DFT results

VNdGe3 [P63/mmc, hexagonal] by DFT (r2SCAN) => absorptive part of the interband relative permittivity at 3 eV 26, absorptive part of the interband relative permittivity at 5 eV 12